DFT results

Q: What does r2SCAN+rVV10 give for SiCl₄/β-Si₃N₄(0001) (clean surface) (not dissociated, surface concentration 0.67E14 cm-2) (remark: not checked against measurements; the surface is metastable, as it has a lower form; at best metastable, as a reacted form is lower in r2SCAN+rVV10)?
A: The adsorption energy (negative if bound) is -2.90 eV.

Q: What does RPBE-D3//r2SCAN+rVV10 give for SiMe3Cl adsorbed on bare α-quartz SiO2(0001), closed by siloxane bridges (not dissociated, surface concentration 0.70E14 cm-2) (remark: not checked against measurements)?
A: The adsorption energy (negative if bound) is -0.38 eV.

Task: estimate the rev-vdW-DF2 result for MeSH adsorbed on Ru(0001), with a full layer of H in fcc hollows (not dissociated, surface concentration 0.99E14 cm-2) (remark: not checked against measurements).
Answer: adsorption energy (negative if bound) -0.35 eV

Task: estimate the optB88-vdW//rev-vdW-DF2 result for the Zn(C₂H₅)(acac) surface species on the (111) facet of Cu (acac: acetylacetonate) (remark: the same calculation in rev-vdW-DF2 missed its lab check).
Answer: adsorption energy (negative if bound) -1.37 eV and formation energy (against Zn(s), CH4(g), H2O(g) and H2(g)) 5.41 eV

Task: estimate the RPBE//rev-vdW-DF2 result for Cu(acac)2 adsorbed on Al-terminated θ-CuAl2(001) precovered with 5.5 CH3 per nm² (1.83 nm² cell, acac: acetylacetonate) (remark: the same calculation in rev-vdW-DF2 missed its lab check on clean surfaces; a bond is so stretched that an adsorbate may be little more than its pieces; the layer rearranges into a higher form than its reference, and a lower one may exist).
Answer: adsorption energy (negative if bound) 0.24 eV

Task: estimate the ωB97M-V//r2SCAN+rVV10 result for O/a-HfO₂ (bare surface) (areal density of adsorbates: 0.84 nm⁻²) (remark: not checked against measurements; one small patch, and a learned potential made the glass).
Answer: adsorption energy (negative if bound) -2.73 eV and adsorption energy (against half a free O2 molecule) -0.06 eV

Q: What does ωB97M-V//r2SCAN+rVV10 give for BCl₃ on an amorphous Si₂N₂O substrate functionalized with NH₂ (1.7/nm²), OH (3.4/nm²) and NH (3.4/nm²) (not dissociated, surface concentration 0.85E14 cm-2) (remark: not checked against measurements; one small patch, and a learned potential made the glass; the surface is metastable, as it has a lower form; a bond of the surface opens)?
A: The adsorption energy (negative if bound) is -1.50 eV.

Task: estimate the rev-vdW-DF2//r2SCAN+rVV10 result for acetylacetone (enol) adsorbed on fluorinated β-Ga2O3(010), with 2.9 terminal F and 8.7 bridging F per nm² (not dissociated, surface concentration 0.73E14 cm-2) (remark: not checked against measurements; the surface is metastable, as it has a lower form).
Answer: adsorption energy (negative if bound) -1.70 eV

Task: estimate the optB88-vdW//rev-vdW-DF2 result for TiCl3 adsorbed on Si-terminated TiSi(210) (axes b < c < a) (remark: the same calculation in rev-vdW-DF2 missed its lab check).
Answer: adsorption energy (negative if bound) -3.17 eV and formation energy (against Ti(s), HCl(g) and H2(g)) -6.09 eV

Task: estimate the RPBE-D3//r2SCAN+rVV10 result for benzaldehyde adsorbed on bare α-MoO3(010) (not dissociated, surface concentration 0.77E14 cm-2).
Answer: adsorption energy (negative if bound) -0.37 eV

Task: estimate the rev-vdW-DF2//r2SCAN+rVV10 result for the C₂H₂/Si(100) adsorption system, bare p(2×2) substrate with buckled dimers (not dissociated, surface concentration 0.85E14 cm-2) (remark: the same calculation in r2SCAN+rVV10 missed its lab check).
Answer: adsorption energy (negative if bound) -2.77 eV

Task: estimate the RPA@PBEsol//r2SCAN+rVV10 result for RuCp2 adsorbed on hydroxylated α-Al2O3(0001), with 15.3 bridging OH per nm² (not dissociated, surface concentration 0.73E14 cm-2) (remark: not checked against measurements).
Answer: adsorption energy (negative if bound) -0.59 eV

Task: estimate the rev-vdW-DF2 result for CpH adsorbed on N-terminated ε-TaN(10-11) (remark: this method missed its lab check).
Answer: adsorption energy (negative if bound) -2.67 eV and formation energy (against CH4(g) and H2(g)) 3.33 eV

Q: What does RPBE//rev-vdW-DF2 give for Mo(N(CH3)2)4 adsorbed on Mo(110) precovered with 9.1 O per nm² (supercell area of 1.75 nm²) (remark: the same calculation in rev-vdW-DF2 missed its lab check on clean surfaces)?
A: The adsorption energy (negative if bound) is 0.36 eV.

Task: estimate the RPBE//rev-vdW-DF2 result for c-CH(CH₂CH₃)CH₂CH₂CH₂CH₂/Co(0001) (remark: the same calculation in rev-vdW-DF2 missed its lab check).
Answer: adsorption energy (negative if bound) 0.44 eV and formation energy (against CH4(g) and H2(g)) 6.11 eV

Q: What does r2SCAN+rVV10 give for AlEt3 adsorbed on bare Si0.5Ge0.5(100), with buckled dimers (p(2×2)) (coverage 0.82 per nm², intact) (remark: this method missed its lab check; one random arrangement of the alloy; counts from the monomer, though the vapour can be largely dimers; at best metastable, as a reacted form is lower in r2SCAN+rVV10)?
A: The adsorption energy (negative if bound) is -1.38 eV.

Q: What does RPA@PBEsol//r2SCAN+rVV10 give for a substrate-free MoS₂ monolayer with sulfur vacancies on 1/16 of its top-face S sites and adsorbed NH₃ (not dissociated, surface concentration 0.72E14 cm-2) (remark: not checked against measurements)?
A: The adsorption energy (negative if bound) is -0.20 eV.

Task: estimate the HSE06-D3//r2SCAN+rVV10 result for ZnEt2 adsorbed on hydroxylated hexagonal La2O3(0001), with 10.0 OH per nm² (not dissociated, surface concentration 0.83E14 cm-2) (remark: not checked against measurements; one of several forms of this termination; the surface is metastable, as it has a lower form).
Answer: adsorption energy (negative if bound) -1.36 eV

Task: estimate the rev-vdW-DF2//r2SCAN+rVV10 result for HfF₄ on the hydroxylated (001) facet of anatase-phase TiO₂ carrying 4.7 terminal OH groups per nm² (not dissociated, surface concentration 0.78E14 cm-2) (remark: not checked against measurements; the real surface's reconstruction is left out).
Answer: adsorption energy (negative if bound) -1.62 eV

Task: estimate the r2SCAN+rVV10 result for Sn(NMe2)4 adsorbed on bare RuAl(110) (not dissociated, surface concentration 1.00E14 cm-2) (remark: this method missed its lab check; partly dissociated, with a bond stretched by over 18%; at best metastable, as a reacted form is lower in r2SCAN+rVV10).
Answer: adsorption energy (negative if bound) -3.42 eV

Q: What does r2SCAN+rVV10 give for SiCl₄ on an initially clean (110) surface of InP (not dissociated, surface concentration 0.68E14 cm-2) (remark: this method missed its lab check; at best metastable, as a reacted form is lower in r2SCAN+rVV10)?
A: The adsorption energy (negative if bound) is -0.53 eV.

Q: What does HSE06-D3//r2SCAN+rVV10 give for SiH2(NEt2)2 adsorbed on 4H-SiC(0001), with one OH on each top Si atom (coverage 0.56 per nm², intact) (remark: not checked against measurements; an idealized termination)?
A: The adsorption energy (negative if bound) is -0.65 eV.

Q: What does r2SCAN+rVV10//rev-vdW-DF2 give for CH₃CH₂NHCH₃ on the (111) surface of iridium (remark: the same calculation in rev-vdW-DF2 missed its lab check)?
A: The adsorption energy (negative if bound) is -1.83 eV and the formation energy (against CH4(g), NH3(g) and H2(g)) is 0.90 eV.

Q: What does r2SCAN+rVV10//rev-vdW-DF2 give for Ni(PF₃)₄* on Ni/Si-terminated NiSi(111) precovered with 2.6 H*/nm² (supercell area of 1.54 nm²) (remark: the same calculation in rev-vdW-DF2 missed its lab check on clean surfaces)?
A: The adsorption energy (negative if bound) is -0.61 eV and the change in adsorption energy from the clean surface (positive if weaker) is 0.02 eV.

Q: What does r2SCAN+rVV10 give for SiH₄ on an initially clean (100) surface of TiC (not dissociated, surface concentration 0.82E14 cm-2) (remark: this method missed its lab check; at best metastable, as a reacted form is lower in r2SCAN+rVV10)?
A: The adsorption energy (negative if bound) is -0.84 eV.

Q: What does rev-vdW-DF2//r2SCAN+rVV10 give for HCHO on the hydroxylated (-111) facet of monoclinic-phase ZrO₂ bearing 4.5 bridging OH nm⁻² (not dissociated, surface concentration 0.75E14 cm-2) (remark: not checked against measurements; a bond of the surface opens)?
A: The adsorption energy (negative if bound) is -1.35 eV.

Task: estimate the RPBE-D3//r2SCAN+rVV10 result for HfCl₄/TiO₂-terminated tetragonal SrTiO₃(001) (clean) (not dissociated, surface concentration 0.83E14 cm-2) (remark: not checked against measurements; the real surface's reconstruction is left out).
Answer: adsorption energy (negative if bound) -3.98 eV

Q: What does r2SCAN+rVV10//rev-vdW-DF2 give for cyclo[CH(SiI3)CHCHCHCH] adsorbed on Si-terminated PtSi(011) (axes b < a < c) (remark: the same calculation in rev-vdW-DF2 missed its lab check)?
A: The adsorption energy (negative if bound) is -2.73 eV and the formation energy (against HI(g), SiH4(g), CH4(g) and H2(g)) is 1.76 eV.

Task: estimate the rev-vdW-DF2 result for cyclic surface species [CH(SiCl₃)CHCHCHCH] on the Si termination of NiSi₂(111) (remark: this method missed its lab check).
Answer: adsorption energy (negative if bound) -1.49 eV and formation energy (against HCl(g), SiH4(g), CH4(g) and H2(g)) 1.95 eV

Task: estimate the RPBE//rev-vdW-DF2 result for PF₃/β-Mo₂N(001) (mixed Mo/N termination) (remark: the same calculation in rev-vdW-DF2 missed its lab check; some starts fell apart, so it may be short-lived).
Answer: adsorption energy (negative if bound) -0.78 eV and formation energy (against HF(g), PH3(g) and H2(g)) -1.79 eV

Q: What does rev-vdW-DF2//r2SCAN+rVV10 give for SiMe3(NMe2) adsorbed on a free monolayer of WS2 (not dissociated, surface concentration 0.72E14 cm-2) (remark: not checked against measurements)?
A: The adsorption energy (negative if bound) is -0.53 eV.

Q: What does rev-vdW-DF2//r2SCAN+rVV10 give for (2,4-dimethylpentadienyl)(ethylcyclopentadienyl)ruthenium adsorbed on diamond(100)-(2×1), with one H on each dimer atom (not dissociated, surface concentration 0.99E14 cm-2) (remark: not checked against measurements)?
A: The adsorption energy (negative if bound) is -0.65 eV.